Simulation summary

[PBEsol] ZrTiSe4 (space group P-4m2, tetragonal): density of states within about 0.2 eV of the Fermi level = 0.135 states/eV per atom
[PBEsol] MAX-phase Ti2CGe, +3% uniaxial strain along [0001] (remark: doubtful): density of states within about 0.2 eV of the Fermi level = 0.388 states/eV per atom
[r²SCAN] L21 TiAlRu2: density of states within about 0.2 eV of the Fermi level = 0.856 states/eV per atom, mean Fermi velocity = 3.412 10⁵ m/s
[PBEsol] RuFe2Pd (space group P4/mmm, tetragonal) (remark: not the ground state): density of states within about 0.2 eV of the Fermi level = 1.585 states/eV per atom, spin polarisation near the Fermi level = -26.47 %, largest spin moment on one atom = 2.789 μB
[PBEsol] RuO2 (space group P42/mnm, tetragonal), -1% uniaxial strain along [001]: density of states within about 0.2 eV of the Fermi level = 0.579 states/eV per atom, energy relative to the unstrained cell = 1.351 meV/atom, uniaxial stress, positive in tension = -4.033 GPa
[optB88-vdW] OsSi (space group Pm-3m), +4.5% shear strain between [110] and [001] (remark: doubtful): density of states within about 0.2 eV of the Fermi level = 0.134 states/eV per atom, energy relative to the unstrained cell = 6.606 meV/atom
[PBE] CuGaSe2 (space group P4/mmm): density of states within about 0.2 eV of the Fermi level = 0.432 states/eV per atom, mean Fermi velocity = 7.203 10⁵ m/s, energy relative to the I-42d structure = 239.9 meV/atom
[PBEsol] V3Sb2 (space group R-3m, rhombohedral), -2% biaxial strain in the (0001) plane: density of states within about 0.2 eV of the Fermi level = 0.796 states/eV per atom
[PBE] Hf2Fe4SnC (space group P4/mmm) (remark: doubtful): density of states within about 0.2 eV of the Fermi level = 0.204 states/eV per atom
[PBE] FePtMn2 (space group F-43m, cubic): density of states within about 0.2 eV of the Fermi level = 1.117 states/eV per atom, mean Fermi velocity = 1.946 10⁵ m/s, spin polarisation near the Fermi level = 32.19 %, largest spin moment on one atom = 2.921 μB
[LDA] WTaSe3Te (space group P3m1, trigonal), -2.4% uniaxial strain along [11-20]: density of states within about 0.2 eV of the Fermi level = 0.679 states/eV per atom, energy relative to the unstrained cell = 4.495 meV/atom, uniaxial stress, positive in tension = -2.305 GPa
[PBE] TiNb3Mo2C3 (space group P3m1, trigonal): density of states within about 0.2 eV of the Fermi level = 0.544 states/eV per atom
[PBEsol] L12 YAl3: density of states within about 0.2 eV of the Fermi level = 0.315 states/eV per atom, mean Fermi velocity = 7.795 10⁵ m/s, shear modulus (Hill average) = 65.58 GPa, Young's modulus (Hill average) = 155.0 GPa, elastic constant C11 = 165.0 GPa, elastic constant C12 = 39.37 GPa
[LDA] LaZrBr2, atomically thin sheet, +1.2% biaxial strain in its plane: density of states within about 0.2 eV of the Fermi level = 1.220 states/eV per atom
[PBEsol] Co4GaGe3 (space group R3, rhombohedral), +1% biaxial strain in the (11-20) plane: density of states within about 0.2 eV of the Fermi level = 0.719 states/eV per atom, spin polarisation near the Fermi level = -52.76 %, largest spin moment on one atom = 0.272 μB, energy relative to the unstrained cell = 2.151 meV/atom, mean in-plane stress, positive in tension = 3.021 GPa
[PW91] Hf5C2N3 (space group R-3m, rhombohedral): density of states within about 0.2 eV of the Fermi level = 0.226 states/eV per atom
[rev-vdW-DF2] NiFeSe2 (space group P-4m2) (remark: not the ground state): density of states within about 0.2 eV of the Fermi level = 0.877 states/eV per atom, mean Fermi velocity = 2.461 10⁵ m/s, spin polarisation near the Fermi level = 49.28 %, largest spin moment on one atom = 1.341 μB
[PBE] CsCl-type MgGd (remark: doubtful): density of states within about 0.2 eV of the Fermi level = 1.119 states/eV per atom, spin polarisation near the Fermi level = -11.23 %
[PBE] Si3Al (space group I4/mmm, tetragonal), at 8 GPa: density of states within about 0.2 eV of the Fermi level = 0.403 states/eV per atom, mean Fermi velocity = 13.60 10⁵ m/s
[r²SCAN] FeCoNi2 (space group Pmm2, orthorhombic), +0.5% uniaxial strain along [001]: density of states within about 0.2 eV of the Fermi level = 0.902 states/eV per atom, mean Fermi velocity = 2.948 10⁵ m/s, spin polarisation near the Fermi level = -68.09 %, largest spin moment on one atom = 2.967 μB
[PBE] Ni2GaAl (space group P4/mmm, tetragonal), +1% biaxial strain in the (110) plane: density of states within about 0.2 eV of the Fermi level = 0.430 states/eV per atom, mean Fermi velocity = 6.816 10⁵ m/s, energy relative to the unstrained cell = 1.119 meV/atom, mean in-plane stress, positive in tension = 1.361 GPa
[LDA] VNb2N3 (space group P-6m2, hexagonal), on the lattice of VW2N3: density of states within about 0.2 eV of the Fermi level = 0.137 states/eV per atom
[LDA] CoSnH3 (space group Cmcm, orthorhombic), at 4 GPa: density of states within about 0.2 eV of the Fermi level = 0.283 states/eV per atom
[LDA] La2RuAlO6 (space group P4/mmm, tetragonal), at 12 GPa: density of states within about 0.2 eV of the Fermi level = 0.328 states/eV per atom